Computed values

scalar-relativistic r2SCAN gives the Sr–Pb pair (neutral atoms, isolated) (lowest electronic state found) a relative energy E_rel of the second-lowest vs. the lowest electronic configuration found at 2.6 Å of 0.41 eV and a relative energy E_rel of the second-lowest vs. the lowest electronic configuration found at 2.8 Å of 0.43 eV.

r2SCAN predicts that W (Im-3m) (in tension along [221], other stresses relaxed) has a lowest normal-mode frequency of a small supercell at tensile strain ε = 22.5% (centre-of-mass translations omitted, negative for an unstable mode) of 1.62 THz.

r2SCAN+rVV10 gives one Al atom on free-standing monolayer h-BN with a single N vacancy (where it lands from above) (remark: this method missed its lab check) an out-of-plane position relative to the sheet centre plane of 1.88 Å.

rev-vdW-DF2//r2SCAN+rVV10 predicts that PH3 on Si(100)(2×1) with a single OH and a single H on each dimer, the OH groups aligned on one side of the row (coverage 0.85 per nm², intact) (remark: not checked against measurements) has an adsorption energy E_ads (negative = exothermic) of -0.33 eV.

HSE06 predicts that Mn substituting for Si (Mn_{Si}) in 4H-CSi (4H polytype, charge +1, spin 1, on the hexagonal site of Si, about C3v symmetry, nucleus: Si with 4 C at 1.87 to 1.90 Å, 3.11 Å from the atom with the most spin, mean of 3 alike) (remark: may be spin-contaminated; the isotropic part lacks core polarization) has a ²⁹Si HFC A_xx (principal value of smallest magnitude) of -9.39 MHz, a middle principal silicon-29 HFC value by magnitude of -9.82 MHz and a ²⁹Si A-tensor eigenvalue of greatest magnitude of -12.6 MHz.

r2SCAN with HSE06 band edges gives F on Ge's site in GeSi3 (P-4m2) (an ordered alloy, with the pure elements as reservoirs) (remark: not checked against measurements) a defect formation energy at mid-gap of -0.30 eV and a favoured charge state with the Fermi energy at the middle of the band gap of 0.00 e.

vdW-DF2 predicts that AlCl3 adsorbed on Ru(0001), with a full layer of H in fcc hollows (coverage 0.99 per nm², intact) (remark: not checked against measurements; counts from the monomer, though the vapour can be largely dimers) has an adsorption energy E_ads (negative = exothermic) of -0.42 eV.

optB88-vdW//rev-vdW-DF2 gives the reaction Mo(Cp)* → Mo* + (Cp)* on Mo(111) (remark: this method puts whole depositions too far uphill) a Δ_rE for separately adsorbed species of 0.47 eV.

r2SCAN predicts that an unsupported nanowire of diameter 1.33 nm with its axis along [111], made of AlRu (Pm-3m, no. 221) (54 atoms per repeat, as Al27Ru27) (remark: magnetic here, unlike the bulk, perhaps spuriously; functionals differ widely on its moments) has a highest atom-resolved magnetic moment of 0.76 μ_B, a min. on-site moment μ_min (negative if antiparallel to μ_max) of -0.02 μ_B and a net magnetic moment per 54-atom cell (sum of atomic moments) of 9.48 μ_B.

HISS predicts that H interstitial in amorphous In-Ga-Zn-O (In:Ga:Zn = 1:1:2) (162-atom sample no. 7, Fermi level at the conduction band minimum, against ½H2) (remark: a learned potential made the glass; not checked against measurements; includes a lasting rearrangement of the glass) has a formation energy E_f at the most favorable site for OH with two neighboring trapped electrons at charge -1 of -0.27 eV.

r2SCAN with HSE06 band edges + a polaron self-interaction correction gives C substituting for Zr (C_{Zr}) in HfO4Zr (Cmmm, no. 65) (remark: the host's gap may be too narrow; the carriers probably lie mostly on the host's atoms) a transition level ε(+/0) measured from the VBM of 0.93 eV and a transition level ε(+/0) measured down from the CBM of 4.37 eV.

r2SCAN gives H at the coincidence interface of Al(111) with Ti-terminated TiN(111) (one solute atom per 0.90 nm², matched at 13:12 surface cells, rotated by 16.1°, TiN strained by -1.7% and -1.7%) (remark: not checked against measurements; an idealized interface, with no sites tried inside the TiN; the fracture surfaces are metastable; the conductor would break within itself first) an interstitial-solute segregation energy to the Al fracture surface from bulk aluminum (negative for favorable segregation) of -0.92 eV.

HSE06 on r2SCAN geometries gives an In atom (bonded to 4 O and 1 H; to 5 O without the defect; 1.86 Å from the defect) at an O vacancy holding two H (charge +2; as one H on metal and a hydroxyl; the missing O was bonded to 2 In and 2 Zn; nearest metals In at 2.0 Å, Zn at 2.1 Å, In at 2.7 Å, Zn at 3.3 Å and Zn at 3.4 Å) in a-InZnO (In:Zn = 2:1) (remark: such values missed their lab check, which had only other elements; a learned potential made the glass) a ¹¹⁵In NQCC (C_Q) of 267 MHz.

optB88-vdW//rev-vdW-DF2 predicts that CHCHCCCHCHCC(ads) → CCCHCHCC(ads) + C2H2(ads) on mixed-terminated (Al/Ir) IrAl(110) (remark: not checked against measurements) has a Δ_rE for separately adsorbed species of 0.12 eV.

r2SCAN+rVV10 with its own Born charges and ε∞ gives perovskite-structured YScO3 (stress-free, space group Pnma, pseudocubic axes a ≤ b ≤ c, single domain at 0 K and fixed strain) a zero-frequency relative permittivity along a of 21.8, a zero-frequency dielectric constant for E ∥ b of 21.8 and a static k value in the c direction of 32.0.

PBE0-D4//rev-vdW-DF2 predicts that solid Al(C2H6Se)Cl3 (C2H6Se has SMILES C[Se]C) (molecular crystal, space group Pbcm, 4 formula units per primitive cell) (remark: the same calculation in rev-vdW-DF2 missed its lab check on differences between like compounds) has a sublimation energy excluding zero-point and thermal contributions of 94.1 kJ/mol, a sublimation enthalpy ΔH_sub at 298 K of 88.5 kJ/mol and a van der Waals (D4) contribution to the static-lattice sublimation energy of 78.7 kJ/mol.